First-principles data

Calculations on MgGa intermetallic in #88 (r2SCAN-relaxed structure) with LAK + Boltzmann transport with a constant mean free path (remark: not checked against measurements) yield a [ρ(B) − ρ(0)]/ρ(0) (orbital, B ⊥ J, mean of three axes, Bλ = 100 T nm) of 3.5 %, a [ρ(B) − ρ(0)]/ρ(0) (orbital, B ⊥ J, mean of three axes, Bλ = 1000 T nm) of 64 %, an ordinary (orbital) longitudinal magnetoresistance averaged over three axes at a field–mean-free-path product of 100 T nm of 2.1 % and an ordinary (orbital) longitudinal magnetoresistance averaged over three axes at a field–mean-free-path product of 1000 T nm of 29 %.
Calculations on AlB2-type MgB2 (r2SCAN-relaxed structure) with LAK + Boltzmann transport with a constant mean free path (remark: not checked against measurements) yield a [ρ(B) − ρ(0)]/ρ(0) (orbital, B ⊥ J, mean of three axes, Bλ = 100 T nm) of 0.23 %, a [ρ(B) − ρ(0)]/ρ(0) (orbital, B ⊥ J, mean of three axes, Bλ = 1000 T nm) of 14 %, an ordinary (orbital) longitudinal magnetoresistance averaged over three axes at a field–mean-free-path product of 100 T nm of 0.066 % and an ordinary (orbital) longitudinal magnetoresistance averaged over three axes at a field–mean-free-path product of 1000 T nm of 4.0 %.
With r2SCAN + Boltzmann transport with a constant mean free path, we obtain for MgIr3Si7 in R-3c (r2SCAN structure) (remark: not checked against measurements) a [ρ(B) − ρ(0)]/ρ(0) (orbital, B ⊥ J, mean of three axes, Bλ = 100 T nm) of 1.7 %, a [ρ(B) − ρ(0)]/ρ(0) (orbital, B ⊥ J, mean of three axes, Bλ = 1000 T nm) of 29 %, an ordinary (orbital) longitudinal magnetoresistance averaged over three axes at a field–mean-free-path product of 100 T nm of 0.86 % and an ordinary (orbital) longitudinal magnetoresistance averaged over three axes at a field–mean-free-path product of 1000 T nm of 13 %.
Calculations on hafnium palladium phosphide (Hf5Pd9P7) in #38 (structure optimized with r2SCAN, axes chosen so that b > c > a) with LAK + Boltzmann transport with a constant mean free path (remark: not checked against measurements) yield a [ρ(B) − ρ(0)]/ρ(0) (orbital, B ⊥ J, mean of three axes, Bλ = 100 T nm) of 3.4 %, a [ρ(B) − ρ(0)]/ρ(0) (orbital, B ⊥ J, mean of three axes, Bλ = 1000 T nm) of 73 %, an ordinary (orbital) longitudinal magnetoresistance averaged over three axes at a field–mean-free-path product of 100 T nm of 1.4 % and an ordinary (orbital) longitudinal magnetoresistance averaged over three axes at a field–mean-free-path product of 1000 T nm of 26 %.
Calculations on K3Au5In in Imma (r2SCAN structure, axes a < c < b) with HSE06 + Boltzmann transport with a constant mean free path (remark: not checked against measurements) yield a [ρ(B) − ρ(0)]/ρ(0) (orbital, B ⊥ J, mean of three axes, Bλ = 100 T nm) of 4.9 %, a [ρ(B) − ρ(0)]/ρ(0) (orbital, B ⊥ J, mean of three axes, Bλ = 1000 T nm) of 92 %, an ordinary (orbital) longitudinal magnetoresistance averaged over three axes at a field–mean-free-path product of 100 T nm of 2.8 % and an ordinary (orbital) longitudinal magnetoresistance averaged over three axes at a field–mean-free-path product of 1000 T nm of 36 %.
Calculations on PtCd intermetallic in #123 (r2SCAN-relaxed structure) with LAK + Boltzmann transport with a constant mean free path (remark: not checked against measurements) yield a [ρ(B) − ρ(0)]/ρ(0) (orbital, B ⊥ J, mean of three axes, Bλ = 100 T nm) of 0.46 %, a [ρ(B) − ρ(0)]/ρ(0) (orbital, B ⊥ J, mean of three axes, Bλ = 1000 T nm) of 17 %, an ordinary (orbital) longitudinal magnetoresistance averaged over three axes at a field–mean-free-path product of 100 T nm of 0.097 % and an ordinary (orbital) longitudinal magnetoresistance averaged over three axes at a field–mean-free-path product of 1000 T nm of 2.0 %.
Calculations on tetragonal YC2 (r2SCAN-relaxed structure) with PBEsol + Boltzmann transport with a constant mean free path (remark: not checked against measurements) yield a [ρ(B) − ρ(0)]/ρ(0) (orbital, B ⊥ J, mean of three axes, Bλ = 100 T nm) of 0.90 %, a [ρ(B) − ρ(0)]/ρ(0) (orbital, B ⊥ J, mean of three axes, Bλ = 1000 T nm) of 14 %, an ordinary (orbital) longitudinal magnetoresistance averaged over three axes at a field–mean-free-path product of 100 T nm of 0.17 % and an ordinary (orbital) longitudinal magnetoresistance averaged over three axes at a field–mean-free-path product of 1000 T nm of 3.4 %.
Calculations on La2B3Cl in #187 (r2SCAN-relaxed structure) with r2SCAN + Boltzmann transport with a constant mean free path (remark: not checked against measurements) yield a [ρ(B) − ρ(0)]/ρ(0) (orbital, B ⊥ J, mean of three axes, Bλ = 100 T nm) of 3.0 %, a [ρ(B) − ρ(0)]/ρ(0) (orbital, B ⊥ J, mean of three axes, Bλ = 1000 T nm) of 83 %, an ordinary (orbital) longitudinal magnetoresistance averaged over three axes at a field–mean-free-path product of 100 T nm of 1.4 % and an ordinary (orbital) longitudinal magnetoresistance averaged over three axes at a field–mean-free-path product of 1000 T nm of 25 %.
Calculations on hafnium copper germanide (HfCuGe2) in #129 (r2SCAN-relaxed structure) with PBEsol + Boltzmann transport with a constant mean free path (remark: not checked against measurements) yield a [ρ(B) − ρ(0)]/ρ(0) (orbital, B ⊥ J, mean of three axes, Bλ = 100 T nm) of 2.0 %, a [ρ(B) − ρ(0)]/ρ(0) (orbital, B ⊥ J, mean of three axes, Bλ = 1000 T nm) of 58 %, an ordinary (orbital) longitudinal magnetoresistance averaged over three axes at a field–mean-free-path product of 100 T nm of 1.3 % and an ordinary (orbital) longitudinal magnetoresistance averaged over three axes at a field–mean-free-path product of 1000 T nm of 28 %.
With LAK + Boltzmann transport with a constant mean free path, we obtain for Sc2RuIn intermetallic in #123 (r2SCAN-relaxed structure) (remark: not checked against measurements) a [ρ(B) − ρ(0)]/ρ(0) (orbital, B ⊥ J, mean of three axes, Bλ = 100 T nm) of 1.2 %, a [ρ(B) − ρ(0)]/ρ(0) (orbital, B ⊥ J, mean of three axes, Bλ = 1000 T nm) of 31 %, an ordinary (orbital) longitudinal magnetoresistance averaged over three axes at a field–mean-free-path product of 100 T nm of 0.28 % and an ordinary (orbital) longitudinal magnetoresistance averaged over three axes at a field–mean-free-path product of 1000 T nm of 3.4 %.
With PBEsol + Boltzmann transport with a constant mean free path, we obtain for sodium platinum boride (NaPt3B) in #191 (r2SCAN-relaxed structure) (remark: not checked against measurements) a [ρ(B) − ρ(0)]/ρ(0) (orbital, B ⊥ J, mean of three axes, Bλ = 100 T nm) of 1.5 %, a [ρ(B) − ρ(0)]/ρ(0) (orbital, B ⊥ J, mean of three axes, Bλ = 1000 T nm) of 43 %, an ordinary (orbital) longitudinal magnetoresistance averaged over three axes at a field–mean-free-path product of 100 T nm of 0.36 % and an ordinary (orbital) longitudinal magnetoresistance averaged over three axes at a field–mean-free-path product of 1000 T nm of 5.5 %.
With r2SCAN + spin-orbit coupling + Boltzmann transport with a constant mean free path, we obtain for Heusler ScPd2In (r2SCAN-relaxed structure) (remark: not checked against measurements; the lattice has imaginary phonons at 295 K in one or more functionals) a [ρ(B) − ρ(0)]/ρ(0) (orbital, B ⊥ J, mean of three axes, Bλ = 100 T nm) of 0.88 %, a [ρ(B) − ρ(0)]/ρ(0) (orbital, B ⊥ J, mean of three axes, Bλ = 1000 T nm) of 28 %, an ordinary (orbital) longitudinal magnetoresistance averaged over three axes at a field–mean-free-path product of 100 T nm of 0.31 % and an ordinary (orbital) longitudinal magnetoresistance averaged over three axes at a field–mean-free-path product of 1000 T nm of 8.7 %.
With r2SCAN + Boltzmann transport with a constant mean free path, we obtain for scandium osmium carbide (Sc3OsC4) in #12 (r2SCAN-relaxed structure, b < c < a) (remark: not checked against measurements) a [ρ(B) − ρ(0)]/ρ(0) (orbital, B ⊥ J, mean of three axes, Bλ = 100 T nm) of 2.2 %, a [ρ(B) − ρ(0)]/ρ(0) (orbital, B ⊥ J, mean of three axes, Bλ = 1000 T nm) of 58 %, an ordinary (orbital) longitudinal magnetoresistance averaged over three axes at a field–mean-free-path product of 100 T nm of 1.3 % and an ordinary (orbital) longitudinal magnetoresistance averaged over three axes at a field–mean-free-path product of 1000 T nm of 21 %.
Calculations on Cu3P in P-3m1 (r2SCAN structure) with r2SCAN + Boltzmann transport with a constant mean free path (remark: not checked against measurements; the lattice has imaginary phonons at 295 K in one or more functionals) yield a [ρ(B) − ρ(0)]/ρ(0) (orbital, B ⊥ J, mean of three axes, Bλ = 100 T nm) of 0.93 %, a [ρ(B) − ρ(0)]/ρ(0) (orbital, B ⊥ J, mean of three axes, Bλ = 1000 T nm) of 32 %, an ordinary (orbital) longitudinal magnetoresistance averaged over three axes at a field–mean-free-path product of 100 T nm of 0.38 % and an ordinary (orbital) longitudinal magnetoresistance averaged over three axes at a field–mean-free-path product of 1000 T nm of 13 %.
With LAK + Boltzmann transport with a constant mean free path, we obtain for Lu4PdGa12 intermetallic in #229 (r2SCAN-relaxed structure) (remark: not checked against measurements) a [ρ(B) − ρ(0)]/ρ(0) (orbital, B ⊥ J, mean of three axes, Bλ = 100 T nm) of 9.1 %, a [ρ(B) − ρ(0)]/ρ(0) (orbital, B ⊥ J, mean of three axes, Bλ = 1000 T nm) of 250 %, an ordinary (orbital) longitudinal magnetoresistance averaged over three axes at a field–mean-free-path product of 100 T nm of 5.2 % and an ordinary (orbital) longitudinal magnetoresistance averaged over three axes at a field–mean-free-path product of 1000 T nm of 36 %.
Calculations on LuNiPb in P-62m (r2SCAN structure) with LAK + Boltzmann transport with a constant mean free path (remark: not checked against measurements) yield a [ρ(B) − ρ(0)]/ρ(0) (orbital, B ⊥ J, mean of three axes, Bλ = 100 T nm) of 1.3 %, a [ρ(B) − ρ(0)]/ρ(0) (orbital, B ⊥ J, mean of three axes, Bλ = 1000 T nm) of 40 %, an ordinary (orbital) longitudinal magnetoresistance averaged over three axes at a field–mean-free-path product of 100 T nm of 0.60 % and an ordinary (orbital) longitudinal magnetoresistance averaged over three axes at a field–mean-free-path product of 1000 T nm of 15 %.
Calculations on FeB-type YNi in #62 (r2SCAN-relaxed structure, b < c < a) with PBEsol + Boltzmann transport with a constant mean free path (remark: not checked against measurements) yield a [ρ(B) − ρ(0)]/ρ(0) (orbital, B ⊥ J, mean of three axes, Bλ = 100 T nm) of 1.1 %, a [ρ(B) − ρ(0)]/ρ(0) (orbital, B ⊥ J, mean of three axes, Bλ = 1000 T nm) of 36 %, an ordinary (orbital) longitudinal magnetoresistance averaged over three axes at a field–mean-free-path product of 100 T nm of 0.81 % and an ordinary (orbital) longitudinal magnetoresistance averaged over three axes at a field–mean-free-path product of 1000 T nm of 20 %.
Calculations on C40 TaSi2 in P6222 (r2SCAN structure) with r2SCAN + Boltzmann transport with a constant mean free path (remark: not checked against measurements) yield a [ρ(B) − ρ(0)]/ρ(0) (orbital, B ⊥ J, mean of three axes, Bλ = 100 T nm) of 0.64 %, a [ρ(B) − ρ(0)]/ρ(0) (orbital, B ⊥ J, mean of three axes, Bλ = 1000 T nm) of 26 %, an ordinary (orbital) longitudinal magnetoresistance averaged over three axes at a field–mean-free-path product of 100 T nm of 0.47 % and an ordinary (orbital) longitudinal magnetoresistance averaged over three axes at a field–mean-free-path product of 1000 T nm of 18 %.
With r2SCAN + Boltzmann transport with a constant mean free path, we obtain for MnP-type ZrTe (r2SCAN-relaxed structure, b < c < a) (remark: not checked against measurements) a [ρ(B) − ρ(0)]/ρ(0) (orbital, B ⊥ J, mean of three axes, Bλ = 100 T nm) of 2.0 %, a [ρ(B) − ρ(0)]/ρ(0) (orbital, B ⊥ J, mean of three axes, Bλ = 1000 T nm) of 84 %, an ordinary (orbital) longitudinal magnetoresistance averaged over three axes at a field–mean-free-path product of 100 T nm of 1.0 % and an ordinary (orbital) longitudinal magnetoresistance averaged over three axes at a field–mean-free-path product of 1000 T nm of 26 %.
With LAK + Boltzmann transport with a constant mean free path, we obtain for BaAl2Si2 in I4/mmm (r2SCAN structure) (remark: not checked against measurements) a [ρ(B) − ρ(0)]/ρ(0) (orbital, B ⊥ J, mean of three axes, Bλ = 100 T nm) of 1.4 %, a [ρ(B) − ρ(0)]/ρ(0) (orbital, B ⊥ J, mean of three axes, Bλ = 1000 T nm) of 57 %, an ordinary (orbital) longitudinal magnetoresistance averaged over three axes at a field–mean-free-path product of 100 T nm of 0.22 % and an ordinary (orbital) longitudinal magnetoresistance averaged over three axes at a field–mean-free-path product of 1000 T nm of 5.2 %.
Calculations on Cs5Cd2Tl11 in Amm2 (r2SCAN structure, axes a < c < b) with r2SCAN + Boltzmann transport with a constant mean free path (remark: not checked against measurements) yield a [ρ(B) − ρ(0)]/ρ(0) (orbital, B ⊥ J, mean of three axes, Bλ = 100 T nm) of 4.7 %, a [ρ(B) − ρ(0)]/ρ(0) (orbital, B ⊥ J, mean of three axes, Bλ = 1000 T nm) of 95 %, an ordinary (orbital) longitudinal magnetoresistance averaged over three axes at a field–mean-free-path product of 100 T nm of 2.8 % and an ordinary (orbital) longitudinal magnetoresistance averaged over three axes at a field–mean-free-path product of 1000 T nm of 31 %.
With HSE06 + Boltzmann transport with a constant mean free path, we obtain for YCoAl2 in Cmcm (r2SCAN structure, axes a < c < b) (remark: not checked against measurements) a [ρ(B) − ρ(0)]/ρ(0) (orbital, B ⊥ J, mean of three axes, Bλ = 100 T nm) of 1.7 %, a [ρ(B) − ρ(0)]/ρ(0) (orbital, B ⊥ J, mean of three axes, Bλ = 1000 T nm) of 35 %, an ordinary (orbital) longitudinal magnetoresistance averaged over three axes at a field–mean-free-path product of 100 T nm of 0.43 % and an ordinary (orbital) longitudinal magnetoresistance averaged over three axes at a field–mean-free-path product of 1000 T nm of 13 %.
With HSE06 + Boltzmann transport with a constant mean free path, we obtain for LaNiGa2 intermetallic in #65 (structure optimized with r2SCAN, axes chosen so that b > c > a) (remark: not checked against measurements) a [ρ(B) − ρ(0)]/ρ(0) (orbital, B ⊥ J, mean of three axes, Bλ = 100 T nm) of 2.6 %, a [ρ(B) − ρ(0)]/ρ(0) (orbital, B ⊥ J, mean of three axes, Bλ = 1000 T nm) of 58 %, an ordinary (orbital) longitudinal magnetoresistance averaged over three axes at a field–mean-free-path product of 100 T nm of 1.4 % and an ordinary (orbital) longitudinal magnetoresistance averaged over three axes at a field–mean-free-path product of 1000 T nm of 30 %.
Calculations on HfPdGa intermetallic in #190 (r2SCAN-relaxed structure) with LAK + Boltzmann transport with a constant mean free path (remark: not checked against measurements) yield a [ρ(B) − ρ(0)]/ρ(0) (orbital, B ⊥ J, mean of three axes, Bλ = 100 T nm) of 2.1 %, a [ρ(B) − ρ(0)]/ρ(0) (orbital, B ⊥ J, mean of three axes, Bλ = 1000 T nm) of 55 %, an ordinary (orbital) longitudinal magnetoresistance averaged over three axes at a field–mean-free-path product of 100 T nm of 1.0 % and an ordinary (orbital) longitudinal magnetoresistance averaged over three axes at a field–mean-free-path product of 1000 T nm of 26 %.